Compound & Space group & Functional & E$_{f}$ [eV atom⁻¹] & experiment \\
\hline
MgPtBi & F$\bar{4}$3m & r²SCAN+rVV10 & -0.57 & - \\
Sn$_{2}$P$_{2}$Se$_{6}$ & R$\bar{3}$ & HSE06+D3 & -0.25 & - \\
BaOs$_{2}$B$_{2}$ & Fddd & DFT-r2SCAN & -0.12 & - \\
Ba$_{4}$BiSe$_{3}$ & Pm$\bar{3}$m & r²SCAN+rVV10 & -1.93 & - \\
BaLaAlHfO$_{6}$ & F$\bar{4}$3m & DFT-r2SCAN & -3.54 & - \\
LaY$_{5}$W$_{4}$Sb$_{2}$O$_{24}$ & P2 & DFT-r2SCAN & -2.91 & - \\
Ag$_{2}$Hg$_{2}$TiF$_{18}$ & P$\bar{3}$ & r²SCAN+rVV10 & -1.66 & - \\
Nb$_{31}$CrGe$_{15}$B & Cm & DFT-r2SCAN & -0.48 & - \\
Bi2ThO4I2 & I4/mmm & r²SCAN+rVV10 & -2.12 & - \\
Ba2Sc8Ir5Cu3 & I4/mmm & DFT-r2SCAN & -0.70 & - \\
Sr3Pr4O9 & P-3m1 & r²SCANh & -3.33 & - \\
GeSi$_{6}$ & C2 & HSEsol & 0.04 & - \\
PbCdO3·H2O & Amm2 & DFT-r2SCAN & -1.07 & - \\
FeAl$_{2}$O$_{4}$ & I4$_{1}$/amd & r²SCAN+U & -2.86 & FeAl2O4 (Fd-3m): formation enthalpy = -1969 kJ/mol (298 K) \\
NaY$_{2}$I$_{2}$Cl & I4/mmm & r²SCAN+rVV10 & -1.37 & - \\
K$_{2}$TiSi$_{3}$O$_{9}$ & P6$_{3}$/m & DFT-HSE06 & -2.84 & formation enthalpy = -4395.1 kJ/mol, or -3.0368 eV/atom (wadeite, 298 K, drop-solution calorimetry) \\